Simulation summary

Calculations on Sn impurity at the (11-22) symmetric tilt boundary with [1-100] tilt axis in hexagonal close-packed Ru (Ru-site substitution at the site of greatest compression, GB area per solute 0.95 nm²) with r2SCAN (remark: this method missed its lab check) yield an E_seg relative to a substitutional site in bulk Ru (negative if bound) of -0.02 eV.